Simulation summary

r2SCAN run on rhombohedral Cs4SrF6 [R-3c] finished: hole mass (in the ab plane) = 21 m_e, hole mass (along c) = 2.6 m_e
r2SCAN run on triclinic Bi4Nb2O11 [P-1] finished: hole mass (at 11° from b) = 2.5 m_e, hole mass (at 16° from [1−11]) = 10 m_e, hole mass (at 27° from [10−1]) = 16 m_e
r2SCAN run on rhombohedral Ca3Hf3WN8 [R-3m] finished: hole mass (in the ab plane) = 0.40 m_e, hole mass (along c) = 2.1 m_e
r2SCAN+rVV10 run on orthorhombic K2CaCdBi2 [Ibam] finished: hole mass (along c) = 0.66 m_e, hole mass (along a) = 1.2 m_e, hole mass (along b) = 30 m_e
r2SCAN+rVV10 run on monoclinic La2HgS4 [C2/m] finished: hole mass (at 6° from a) = 1.4 m_e, hole mass (along b) = 2.4 m_e, hole mass (at 6° from the normal to the ab plane) = 4.8 m_e
r2SCAN run on Tl3Al2(PO4)3 [Pnma] finished: hole mass (along a) = 1.9 m_e, hole mass (along b) = 16 m_e, hole mass (along c) = 40 m_e
r2SCAN+rVV10 run on monoclinic SrPb2O2Cl2 [C2/m] finished: hole mass (at 11° from the normal to the ab plane) = 1.4 m_e, hole mass (along b) = 8.3 m_e, hole mass (at 11° from a) = 8.7 m_e
r2SCAN+rVV10 run on triclinic C20H18B2N2O12 [P-1] finished: hole mass (at 19° from a) = 13 m_e, hole mass (at 8° from [1−1−1]) = 20 m_e